Formula	Space group	Theory	Result
trigonal Cu8Mg3Zr	P3m1	DFT (r2SCAN)	volume 14.2 Å³/atom
rhombohedral Cu3FrK2P2	R-3m	r²SCAN+rVV10	mean electron effective mass 0.39 m_e
orthorhombic BaLi2Si	Pmmn	DFT (r2SCAN)	nearest neighbours (Li–Li) 2.67 Å; nearest neighbours (Li–Si) 2.68 Å; nearest neighbours (Li–Ba) 3.39 Å
CeTiF6	Immm	r²SCAN+U	hole mass (along c) 11 m_e; hole mass (along b) 21 m_e; hole mass (along a) 22 m_e